r2SCAN gives Ir$_9$NiV$_2$ (P4/mmm) a ρ × λ (worst axis) of 16.5 ×10⁻¹⁶ Ω m². r²SCAN+rVV10 predicts that CrTiTe4 (C2/m) has a ρ × λ (worst axis) of 52.9 ×10⁻¹⁶ Ω m² and a degree of transport spin polarisation of 3 %. r2SCAN gives RhPt (R-3m) a ρ × λ (worst axis) of 3.65 ×10⁻¹⁶ Ω m². r2SCAN gives Rh$_3$Ta$_4$ (P6/mmm) a ρ × λ (worst axis) of 15.2 ×10⁻¹⁶ Ω m². r2SCAN predicts that Ga$_9$Zr$_2$Hf (P4/mmm) has a ρ × λ (worst axis) of 9.83 ×10⁻¹⁶ Ω m². r2SCAN predicts that CaPd2As2 (P4/nmm) has a ρ × λ (worst axis) of 27.5 ×10⁻¹⁶ Ω m². r2SCAN predicts that AuCuPt$_2$ (R$\bar{3}$m) has a ρ × λ (worst axis) of 13.2 ×10⁻¹⁶ Ω m². r2SCAN gives Sc$_2$YAs$_3$ (Immm) a ρ × λ (worst axis) of 66.7 ×10⁻¹⁶ Ω m². r2SCAN gives Zn$_8$Si (I4/mmm) a ρ × λ (worst axis) of 7.71 ×10⁻¹⁶ Ω m². r2SCAN gives Au$_5$Cr (Amm2) a ρ × λ (worst axis) of 17.1 ×10⁻¹⁶ Ω m². r2SCAN gives CuYCa$_2$ (P4mm) a ρ × λ (worst axis) of 26.4 ×10⁻¹⁶ Ω m² and a degree of transport spin polarisation of 6 %. r2SCAN gives Ir$_3$Mo$_2$B$_5$ (Imm2) a ρ × λ (worst axis) of 18.1 ×10⁻¹⁶ Ω m². r²SCAN+rVV10 predicts that Pr4CuBr5 (C2/m) has a ρ × λ (worst axis) of 182 ×10⁻¹⁶ Ω m². r2SCAN gives PtZr$_6$Ge$_2$ (P$\bar{6}$2m) a ρ × λ (worst axis) of 34.6 ×10⁻¹⁶ Ω m². r2SCAN gives Zn$_5$CuHf$_6$ (Immm) a ρ × λ (worst axis) of 21.9 ×10⁻¹⁶ Ω m². r2SCAN predicts that La$_4$GeSiN (Cmcm) has a ρ × λ (worst axis) of 49.6 ×10⁻¹⁶ Ω m² and a degree of transport spin polarisation of 6 %. r2SCAN gives InZn$_2$Sc$_2$ (P4/mbm) a ρ × λ (worst axis) of 29.4 ×10⁻¹⁶ Ω m². r2SCAN predicts that Ga$_9$Pd$_4$La$_{11}$ (Cmmm) has a ρ × λ (worst axis) of 80.4 ×10⁻¹⁶ Ω m². r2SCAN gives GaMg$_3$Sc$_4$ (P4/mmm) a ρ × λ (worst axis) of 29.1 ×10⁻¹⁶ Ω m² and a degree of transport spin polarisation of 2 %. r2SCAN predicts that Co$_9$Ta$_2$Y (R$\bar{3}$m) has a ρ × λ (worst axis) of 18.2 ×10⁻¹⁶ Ω m² and a degree of transport spin polarisation of 31 %. r²SCAN+rVV10 gives TiCaSe$_3$ (P6$_3$/mmc) a ρ × λ (worst axis) of 66.2 ×10⁻¹⁶ Ω m². r2SCAN gives ScPd3Ga3 (R-3) a ρ × λ (worst axis) of 29.4 ×10⁻¹⁶ Ω m². r2SCAN predicts that SnCu$_2$LaSb (P4/nmm) has a ρ × λ (worst axis) of 159 ×10⁻¹⁶ Ω m². r2SCAN gives ZnNi$_8$La$_3$ (R3m) a ρ × λ (worst axis) of 52.9 ×10⁻¹⁶ Ω m².